{"compound": "LuVPO", "space_group": "No. 51", "system": "biaxially strained by +1% in the (100) plane", "method": "r2SCAN", "volume [Å^3/atom]": 17.2}
{"compound": "Fe4CoPd2Ni", "space_group": "No. 139", "system": "biaxially strained by +1.2% in the (001) plane", "method": "r2SCAN", "volume [Å^3/atom]": 12.7}
{"compound": "Pb3ZnSSe3", "space_group": "No. 38", "system": "under an applied pressure of 2 GPa", "method": "PET-OMat-S (machine-learned potential)", "volume [Å^3/atom]": 27.3}
{"compound": "Ta5Ru", "space_group": "No. 12", "method": "PBEsol", "volume [Å^3/atom]": 16.8}
{"compound": "Al5As4Sb", "space_group": "I-4", "system": "+0.75% uniaxial strain along [001]", "method": "PBEsol", "volume [Å^3/atom]": 24.1}
{"compound": "PbTaNbV2O11", "space_group": "No. 160", "system": "biaxially strained by +1% in the (0001) plane", "method": "PET-MAD-S 1.6 (machine-learned potential)", "volume [Å^3/atom]": 15.5}
{"compound": "CrRh3", "space_group": "Pm-3m", "system": "-2% biaxial strain in the (001) plane", "method": "PBEsol", "volume [Å^3/atom]": 12.8}
{"compound": "Mg3ZnSe3Te", "space_group": "No. 25", "method": "PBEsol", "volume [Å^3/atom]": 26.7}
{"compound": "Ag2CuIn2", "space_group": "No. 12", "system": "biaxially strained by +3% in the (010) plane", "method": "LDA", "volume [Å^3/atom]": 18.0}
{"compound": "CuScSeTe", "space_group": "R3m", "method": "PBEsol", "volume [Å^3/atom]": 26.2}
{"compound": "Au5GaP", "space_group": "No. 123", "method": "PBEsol", "volume [Å^3/atom]": 17.3}
{"compound": "Cd2Sc3AlO8", "space_group": "No. 166", "method": "PBEsol", "volume [Å^3/atom]": 12.3}